crystal	space group	case	theory	remark	result
PtAs$_2$	P$\bar{3}$m1	(10$\bar{1}$1)-oriented surface, 15.7 Å thin film	DFT (PBE)	-	average nearest-neighbor distance ⟨d$_{NN}$⟩ 2.503 Å; vertical distance between the film's topmost and bottommost nuclei 13.37 Å; min. internuclear distance 2.482 Å
HfTiO$_4$	P$\bar{4}$2$_1$m	(001)-oriented surface, 18.5 Å thin film	DFT (PBEsol)	-	valence band maximum below the vacuum level 5.1 eV
YInAl4N6	Cm	-	DFT (PBE)	-	reciprocal of the direction-averaged inverse hole effective mass 1.340 m₀
NbMoN2	P-6m2	W substituting for Nb, 1 in 8	PET-OMAD-S (machine-learned potential)	-	substitution energy 1.8 eV
Al$_6$As$_5$P	P31m	-	r2SCAN meta-GGA	-	CBM effective mass 0.31 m₀
K$_2$PdO$_2$	Immm	(010)-oriented surface, 10.5 Å thin film	DFT (PBEsol)	-	average nearest-neighbor distance ⟨d$_{NN}$⟩ 2.227 Å; vertical distance between the film's topmost and bottommost nuclei 7.979 Å; min. internuclear distance 2.045 Å
CaMgSi	Pnma	yttrium at the calcium position ($\mathrm{Y_{Ca}}$), 1 of 8 replaced	MACE-MPA-0 (machine-learned potential)	-	substitution energy -0.2 eV
In$_4$Al$_2$As$_3$N$_3$	Cm	-	PET-MAD-S 1.6 (machine-learned potential)	-	arithmetic mean of the Voigt and Reuss shear moduli 37.48 GPa; VRH-averaged elastic modulus E 99.06 GPa; highest Gamma-point phonon wavenumber of the calculated cell 667.4 cm⁻¹; enthalpy of mixing ΔH$_{mix}$ from the Cmc21 end members In$_2$AlN$_3$ and In$_2$AlAs$_3$ 137.5 meV/atom; Poisson's ratio ν$_H$ in the Hill approximation 0.322; empirically estimated Vickers hardness 5.660 GPa
alpha-Ta$_2$C	-	neutral vacancy on the tantalum sublattice ($\mathrm{V_{Ta}}$), C-rich environment, 27 atoms per supercell	optB88-vdW	doubtful: it includes the strain energy of another functional's geometry	formation energy E$_f$ 3.8 eV
rutile VO$_2$	-	-	WC	-	net magnetic moment μ 0.3 Bohr magnetons per atom
Ga4AlPSb4	Cm	neutral F interstitial, 30-atom cell	DFT (PBE)	-	calculated HOMO-LUMO gap 0.000 eV
K4NaCl5	I4/m	(001) surface, 6.1 Å film	DFT (PBEsol)	-	surface energy γ 0.1 J/m2
MnFe2Co	P4mm	-	MEAM (force field)	-	lowest zone-center optical phonon frequency (negative if imaginary) 198.3 cm⁻¹
PtSi$_4$	P4/nbm	(101)-oriented surface, 3.6 Å thin film	DFT (PBEsol)	doubtful: it includes the strain energy of another functional's geometry	surface energy γ 1.0 J/m2
GeSiN$_2$O	Cm	(010)-oriented surface, 8.9 Å thin film	WC	-	calculated lowest direct band-gap energy E$_{dir}$ 2.042 eV
C14 ScOs$_2$	-	magnesium at the scandium position ($\mathrm{Mg_{Sc}}$), 1 of 12 replaced	PET-MAD-S 1.6 (machine-learned potential)	-	substitution energy 1.6 eV